First-principles data

Formula	Symmetry	System	Functional	Remark	Result
MgAg2Cd	Fm-3m	(110) surface	RPBE	relaxed again to a volume 8% larger than its try's	H adsorption energy (RPBE) 0.233 eV; CO adsorption energy (RPBE) -0.19 eV; E_ads(H) − E_ads(CO) (RPBE) 0.43 eV
ZrFe₂Si₂(103) surface	I4/mmm	slab: large	RPBE	relaxed again to a c axis 11% shorter than its try's	H adsorption energy (RPBE) -0.15 eV; N adsorption energy (RPBE) -0.24 eV; ΔE_H* − ΔE_N* (RPBE) 0.09 eV
Mn₅Ge(010) surface	Cmmm	-	RPBE	relaxed again to a volume 9% smaller than its try's	H adsorption energy (RPBE) -0.41 eV; OH adsorption energy (RPBE) -0.96 eV; E_ads(H) − E_ads(OH) (RPBE) 0.55 eV
D022-TiGa3	I4/mmm	(112) surface, slab: large	RPBE	-	H adsorption energy (RPBE) -0.04 eV; S adsorption energy (RPBE) -1.48 eV; ΔE_H* − ΔE_S* (RPBE) 1.44 eV
W₂Mo(001) surface	Fmmm	-	RPBE	-	H adsorption energy (RPBE) -0.62 eV; OH adsorption energy (RPBE) -0.918 eV; E_ads(H) − E_ads(OH) (RPBE) 0.29 eV
Hf₂RuAl₃(101̄0) surface	P6₃/mmc	-	RPBE	-	H adsorption energy (RPBE) -0.877 eV
Mn7GaN2	Fm-3m	(100) surface, slab: large	RPBE	relaxed again into space group I4mm	H adsorption energy (RPBE) -0.49 eV; N adsorption energy (RPBE) -0.66 eV; ΔE_H* − ΔE_N* (RPBE) 0.17 eV
Fe₁₃Si₃(110) surface	Pm3̄m	-	RPBE	-	H adsorption energy (RPBE) -0.72 eV; S adsorption energy (RPBE) -2.31 eV; ΔE_H* − ΔE_S* (RPBE) 1.58 eV
stannite-type CZTSe(001) surface	-	-	RPBE	relaxed again to a volume 9% larger than its try's	H adsorption energy (RPBE) 0.94 eV; OH adsorption energy (RPBE) 1.42 eV; E_ads(H) − E_ads(OH) (RPBE) -0.49 eV
BaAg₂GeS₄(001) surface	I4̄2m	-	RPBE	relaxed again to a c axis 6% longer than its try's	H adsorption energy (RPBE) 0.79 eV
Sr₂Ni₁₂As₇(101̄0) surface	P6̄	-	RPBE	-	H adsorption energy (RPBE) -0.33 eV; CH₃ adsorption energy (RPBE) 0.81 eV; E_ads(H) − E_ads(CH₃) (RPBE) -1.14 eV
LaCu₃Ru₄O₁₂(100) surface	Im3̄	-	RPBE	-	H adsorption energy (RPBE) -0.86 eV; CH₃ adsorption energy (RPBE) 0.60 eV; E_ads(H) − E_ads(CH₃) (RPBE) -1.45 eV
LaMn₂Ge₂(103) surface	I4/mmm	-	RPBE	-	H adsorption energy (RPBE) 0.03 eV; N adsorption energy (RPBE) 0.17 eV; ΔE_H* − ΔE_N* (RPBE) -0.14 eV
RbIn(0001) surface	R3̄m	-	RPBE	-	H adsorption energy (RPBE) 0.263 eV; CO adsorption energy (RPBE) -0.13 eV; E_ads(H) − E_ads(CO) (RPBE) 0.40 eV
NaAuGe(011) surface	Imm2	-	RPBE	relaxed again to a volume 9% larger than its try's	H adsorption energy (RPBE) 0.00 eV
copper germanium telluride(010) surface	Imm2	slab: large	RPBE	relaxed again to a volume 9% larger than its try's	H adsorption energy (RPBE) 0.54 eV
Ruddlesden–Popper bilayer strontium ruthenate(010) surface	Ccce	-	RPBE	-	H adsorption energy (RPBE) 0.06 eV; CH₃ adsorption energy (RPBE) 1.46 eV; E_ads(H) − E_ads(CH₃) (RPBE) -1.40 eV
WMn3B4	Pm	(012) surface	RPBE	-	H adsorption energy (RPBE) -0.416 eV; CO adsorption energy (RPBE) -1.36 eV; E_ads(H) − E_ads(CO) (RPBE) 0.95 eV
HoPd₂In₇(116) surface	I4/mmm	-	RPBE	-	H adsorption energy (RPBE) 0.11 eV
ScVGe(001) surface	I4/mmm	-	RPBE	-	H adsorption energy (RPBE) -0.01 eV
Sc₄TiCo₅(110) surface	P4/mmm	-	RPBE	-	H adsorption energy (RPBE) -0.87 eV; N adsorption energy (RPBE) -1.93 eV; ΔE_H* − ΔE_N* (RPBE) 1.06 eV
Zr₂Ta₃Si₄(100) surface	P2₁/c	slab: large	RPBE	-	H adsorption energy (RPBE) -0.54 eV
Mg₂Zr(001) surface	C2/m	-	RPBE	-	H adsorption energy (RPBE) -0.43 eV
RuO2	Pa-3	(111) surface	RPBE	-	H adsorption energy (RPBE) -0.802 eV
Mn₅Ga₂Sn(114) surface	I4/mmm	-	RPBE	-	H adsorption energy (RPBE) -0.56 eV; N adsorption energy (RPBE) -0.62 eV; ΔE_H* − ΔE_N* (RPBE) 0.058 eV
Ta₄GaC₂(130) surface	Cmcm	-	RPBE	-	H adsorption energy (RPBE) -0.99 eV
WNiP8	P-31c	(0001) surface	RPBE	-	H adsorption energy (RPBE) -0.34 eV
Rh₂As(210) surface	Pnma	-	RPBE	-	H adsorption energy (RPBE) -0.55 eV; CH₃ adsorption energy (RPBE) 0.78 eV; E_ads(H) − E_ads(CH₃) (RPBE) -1.33 eV
Li₄Tb₃Sn₄	Immm	-	RPBE	−0.50 eV on another face	H adsorption energy (RPBE) 0.00 eV
Mn3N	P6322	(11-21) surface	RPBE	-	H adsorption energy (RPBE) -0.63 eV
AgGa(010) surface	Pmmn	-	RPBE	relaxed again to a volume 10% larger than its try's	H adsorption energy (RPBE) 0.61 eV; OH adsorption energy (RPBE) 0.29 eV; E_ads(H) − E_ads(OH) (RPBE) 0.32 eV
TaNb₂Re(112) surface	Immm	-	RPBE	-	H adsorption energy (RPBE) -0.81 eV; N adsorption energy (RPBE) -1.91 eV; ΔE_H* − ΔE_N* (RPBE) 1.10 eV